DFT results

ScZr4 (C2/m), neutral Sc-on-Zr antisite, 30-atom cell, Sc-rich by DFT-PBEsol => defect formation energy 0.02 eV